Calculated properties

Within harmonic transition-state theory on RPBE//rev-vdW-DF2, bond cleavage in HCHO* to yield HCO* and H* on Rh(111) with an acetylacetonate adlayer of 1.9 ligands nm⁻² (1.57 nm² cell, acac: acetylacetonate) is found to have a 200 °C forward rate constant, log10(k/s⁻¹) of 12.9, a 300 °C forward rate constant, log10(k/s⁻¹) of 12.9, a 400 °C forward rate constant, log10(k/s⁻¹) of 13.0 and a log10 of the reverse rate constant in s⁻¹ at 300 °C, per site at unit coverages of 8.9. the reaction HfH(cyclo[CCHCHCHCH])CpCl* → Hf(cyclo[CCHCHCHCH])CpCl* + H* on Hf/N-terminated HfN(100) was studied in harmonic transition-state theory on r2SCAN+rVV10//rev-vdW-DF2 (remark: the same calculation in rev-vdW-DF2 missed its lab check on barriers), where its 200 °C forward rate constant, log10(k/s⁻¹) equals 5.1, its 300 °C forward rate constant, log10(k/s⁻¹) equals 6.5, its 400 °C forward rate constant, log10(k/s⁻¹) equals 7.6 and its log10 of the reverse rate constant in s⁻¹ at 300 °C, per site at unit coverages equals 9.3. CH$_{3}$CHCH* → CH$_{3}$CCH* + H* on the Si-terminated Mo$_{5}$Si$_{3}$(110) surface was studied in harmonic transition-state theory on optB88-vdW//rev-vdW-DF2 (remark: the same calculation in rev-vdW-DF2 missed its lab check on barriers), where its 200 °C forward rate constant, log10(k/s⁻¹) equals 6.4, its 300 °C forward rate constant, log10(k/s⁻¹) equals 7.5, its 400 °C forward rate constant, log10(k/s⁻¹) equals 8.3 and its log10 of the reverse rate constant in s⁻¹ at 300 °C, per site at unit coverages equals 3.7. Within harmonic transition-state theory on RPBE//rev-vdW-DF2, the reaction IrCp(CO)2* → Ir(cyclo[CCHCHCHCH])(CO)2* + H* on Ir(211) precovered with 7.7 CO per nm² (1.82 nm² cell) (remark: an adsorbate's ring lies on the surface, and has nearly left its metal; an adsorbed state may be short-lived; may be too fast, as any rise to the separated fragments isn't counted; the reactant is unbound in this method, so this means little) is found to have a 200 °C forward rate constant, log10(k/s⁻¹) of 5.2, a 300 °C forward rate constant, log10(k/s⁻¹) of 6.6 and a 400 °C forward rate constant, log10(k/s⁻¹) of 7.6. MoOCl$_{4}$_ads + H_ads → MoOCl$_{3}$_ads + HCl_ads on mixed Mo/Si-terminated tetragonal MoSi$_{2}$(110) was studied in harmonic transition-state theory on rev-vdW-DF2 (remark: this method missed its lab check on barriers), where its log10 of the forward rate constant in s⁻¹ at 200 °C, per site at unit coverages equals 0.0, its log10 of the forward rate constant in s⁻¹ at 300 °C, per site at unit coverages equals 2.3, its log10 of the forward rate constant in s⁻¹ at 400 °C, per site at unit coverages equals 4.0 and its log10 of the reverse rate constant in s⁻¹ at 300 °C, per site at unit coverages equals 5.9. the reaction Ni(CH2CHCH2)(Cp)* → Ni(cyclo[CCHCHCHCH])(CH2CHCH2)* + H* on Ni-terminated δ-Ni2Si(100) (axes b < a < c) precovered with 13.4 Si per nm² (surface cell area 1.05 nm²) was studied in harmonic transition-state theory on r2SCAN+rVV10//rev-vdW-DF2 (remark: the same calculation in rev-vdW-DF2 missed its lab check on clean surfaces' barriers; the surface itself rearranges; DFT didn't follow the whole path; may be too fast, as any rise to the separated fragments isn't counted), where its 200 °C forward rate constant, log10(k/s⁻¹) equals 2.6, its 300 °C forward rate constant, log10(k/s⁻¹) equals 4.4, its 400 °C forward rate constant, log10(k/s⁻¹) equals 5.6 and its log10 of the reaction probability per incident gas molecule at 300 °C equals 0.0. Within harmonic transition-state theory on rev-vdW-DF2, the reaction iPr-amd* → CH3CH(CH2)NC(CH3)NCH(CH3)CH3* + H* on Ni/Si-terminated NiSi(010) (axes b < a < c) (iPr-amd: N,N'-diisopropylacetamidinate) (remark: this method missed its lab check on barriers) is found to have a 200 °C forward rate constant, log10(k/s⁻¹) of 3.1, a 300 °C forward rate constant, log10(k/s⁻¹) of 4.7, a 400 °C forward rate constant, log10(k/s⁻¹) of 5.9 and a log10 of the reverse rate constant in s⁻¹ at 300 °C, per site at unit coverages of 0.2. Within harmonic transition-state theory on RPBE//rev-vdW-DF2, the decomposition of surface-bound CHNH$_{2}$ to surface-bound NH$_{2}$ and CH on aluminum-terminated NiAl(100) is found to have a 200 °C forward rate constant, log10(k/s⁻¹) of 5.4, a 300 °C forward rate constant, log10(k/s⁻¹) of 6.9, a 400 °C forward rate constant, log10(k/s⁻¹) of 8.0 and a log10 of the reverse rate constant in s⁻¹ at 300 °C, per site at unit coverages of -6.8. Co(TMEDA)Cl$_{2}$* + SiI$_{3}$* → Co(TMEDA)Cl* + SiClI$_{3}$* on Si-terminated CoSi$_{2}$(111) (tmeda: tetramethylethylenediamine) was studied in harmonic transition-state theory on RPBE//rev-vdW-DF2 (remark: close to its periodic image, so may depend on the cell's size; the path may rise further; the barrier may be far too high, as the path may not begin at the reactant's lowest pose; only an estimate, as no saddle converged), where its log10 of the forward rate constant in s⁻¹ at 200 °C, per site at unit coverages equals -10.0, its log10 of the forward rate constant in s⁻¹ at 300 °C, per site at unit coverages equals -6.1 and its log10 of the forward rate constant in s⁻¹ at 400 °C, per site at unit coverages equals -3.3. Within harmonic transition-state theory on RPBE//rev-vdW-DF2, the elementary step SiI$_{2}$OCH$_{3}$(ad) → CH$_{3}$O(ad) + SiI$_{2}$(ad) on HfSi(210) terminated by Si atoms (axis order b < c < a) is found to have a 200 °C forward rate constant, log10(k/s⁻¹) of 7.4, a 300 °C forward rate constant, log10(k/s⁻¹) of 8.4, a 400 °C forward rate constant, log10(k/s⁻¹) of 9.1 and a log10 of the reverse rate constant in s⁻¹ at 300 °C, per site at unit coverages of 4.6. the reaction Co(Me-amd)2* → Co(CH3NC(CH3)NCH2)(Me-amd)* + H* on Co/Si-terminated CoSi(100) precovered with 2.6 Me-amd per nm² (1.56 nm² cell, Me-amd: N,N'-dimethylacetamidinate) was studied in harmonic transition-state theory on optB88-vdW//rev-vdW-DF2 (remark: the same calculation in rev-vdW-DF2 missed its lab check on clean surfaces' barriers; the surface itself rearranges; the layer rearranges into a higher form than its reference, and a lower one may exist; may be too fast, as any rise to the separated fragments isn't counted), where its 200 °C forward rate constant, log10(k/s⁻¹) equals 8.9, its 300 °C forward rate constant, log10(k/s⁻¹) equals 9.9 and its 400 °C forward rate constant, log10(k/s⁻¹) equals 10.6. the reaction Ti(N(CH3)2)2Cl2* → Ti(N(CH3)2)Cl2* + N(CH3)2* on Al-terminated Al3Ti(110) precovered with 7.1 CH3 per nm² (surface cell area 1.4 nm²) was studied in harmonic transition-state theory on rev-vdW-DF2 (remark: this method missed its lab check on clean surfaces' barriers; an adsorbed state may be short-lived; the layer has a lower arrangement that the search missed; the layer rearranges into a higher form than its reference, and a lower one may exist; the search may have missed a lower arrangement of the layer; the layer is metastable; only an estimate, as no saddle converged; may be too fast, as any rise to the separated fragments isn't counted), where its 200 °C forward rate constant, log10(k/s⁻¹) equals -23.1, its 300 °C forward rate constant, log10(k/s⁻¹) equals -17.4 and its 400 °C forward rate constant, log10(k/s⁻¹) equals -13.4.